When a neutral Ge vacancy in Sc4GeC2Bi (P-6m2) (32-atom cell) is calculated with DFT (r2SCAN), the density of states within about 0.4 eV of the Fermi energy is 0.346 states/eV per atom.

When Ti3Bi (Pm-3n) is calculated with DFT (LDA), the density of states within about 0.4 eV of the Fermi energy is 1.545 states/eV per atom.

When a Bi_Sn center in SnVO2 (R-3m) (site fraction 1/7) is calculated with DFT (r2SCAN) (remark: doubtful: the run may have ended in a false, metastable or unconverged electronic or spin state), the density of states within about 0.4 eV of the Fermi energy is 0.439 states/eV per atom, the spin polarisation near the Fermi level is 72.79 %, the total spin moment per cell is 13.69 μB and the largest local spin magnetic moment μ_spin is 1.670 μB.

We ran r2SCAN+rVV10+SOC on a K_Sr center in PdCoSr2N (P4/mmm) (site fraction 1/12) and found that its density of states within about 0.4 eV of the Fermi energy is 0.419 states/eV per atom.

When an I_S center in Bi2Cu2LaS2O4 (C2/m) (site fraction 1/8) is calculated with SG4, the density of states within about 0.4 eV of the Fermi energy is 0.283 states/eV per atom.

In experiments on Ni (Fm-3m), the ordered moment is 0.6 μB (fcc, for Ni, 0 K, neutron diffraction). We ran r2SCAN+rVV10 on Ni (nickel) and found that its density of states within about 0.4 eV of the Fermi energy is 1.205 states/eV per atom, its spin polarisation near the Fermi level is -74.05 % and its largest local spin magnetic moment μ_spin is 0.748 μB.

We ran hybrid DFT (HSE06) on a Mo_Hf center (site 2 of 2) in WZr2Hf2C5 (R3m) (site fraction 1/6) (remark: doubtful: the cells may differ in a second way, such as a distortion that only some of them made, so their differences needn't come from the stated change) and found that its density of states within about 0.4 eV of the Fermi energy is 0.181 states/eV per atom.

We ran hybrid DFT (HSE06) on Pt substituting for Ni (site 1 of 3) in Y4RhNi3 (Pmm2) (1 in 12) and found that its density of states within about 0.4 eV of the Fermi energy is 0.551 states/eV per atom.